Computed values

Task: estimate the DFT (PBEsol) result for (Zn + Sb)-doped rutile TiO2 (8-f.u. cell, Ti sites substituted with 1 Zn and 2 Sb) (Imm2 symmetry, lowest in energy of the configurations tested, relaxed at zero stress, axes as in ideal rutile (a ≤ b)) (remark: not checked against measurements; the cell is polar, so this may be a frozen ferroelectric's response; its symmetry isn't settled; one mode may be slightly unstable; undoped rutile TiO2 comes out much too soft; includes local shifts around the defects).
Answer: ionic polarisation using formal charges 5.1 μC cm⁻²

Q: What does DFT-LDA give for TiO2 in the rutile structure with Ce occupying 3 of the Ti sites in 8 formula units (one special quasirandom structure, relaxed to zero stress, C2, a ≤ b in the ideal rutile setting) (remark: not checked against measurements; the cell is polar, so this may be a frozen ferroelectric's response; undoped rutile TiO2 comes out much too soft; includes local shifts around the defects)?
A: The ionic polarisation using formal charges is 11.8 μC cm⁻².